Calculated properties

atomic H adsorbed on Mo(110) precovered with 2.3 PhEt per nm², 1.75 nm² cell, PhEt: ethylbenzene
functional: RPBE//rev-vdW-DF2
remark: the same calculation in rev-vdW-DF2 missed its lab check on clean surfaces; the clean surface's cell may differ in width
adsorption energy relative to that on the clean surface (positive = destabilized): 0.08 eV

CH₂OH(ads) on PhEt/Ru(0001) (PhEt coverage 1.3 nm⁻²), 1.59 nm² cell, PhEt: ethylbenzene
functional: RPBE//rev-vdW-DF2
remark: the same calculation in rev-vdW-DF2 missed its lab check on clean surfaces; the clean surface's cell may differ in width
adsorption energy relative to that on the clean surface (positive = destabilized): 0.18 eV

Ir(MeCp)(cod) adsorbed on Ir(211) precovered with 7.7 O per nm², 1.82 nm² cell, cod: 1,5-cyclooctadiene
functional: rev-vdW-DF2
remark: this method missed its lab check on clean surfaces; an adsorbed state may be short-lived; it binds differently on the clean surface
adsorption energy relative to that on the clean surface (positive = destabilized): 2.03 eV